With r2SCAN on r2SCAN+rVV10 geometries, we obtain for a surface Hf atom (bonded to 6 O, and to N of the adsorbate; 1.9 Å below the adsorbate-free surface's top heavy atom) beside the adsorbed product of the step O-H* + SiH(NMe2)3 → O-SiH(NMe2)2* + HNMe2 on hydroxylated monoclinic HfO2(-111), with 2.3 terminal OH, 2.3 bridging OH and 2.3 H2O per nm² (coverage 0.76 per nm²) (remark: the product may have lower forms) a Bader charge of Hf (ground state) of 2.66 e and a Bader charge of Hf (with the core hole, counting its charge) of 2.77 e.